Computed values

rMS-RPBEl predicts that V2MoP3 (R32) has an average volume per atom of 14 Å³ per atom.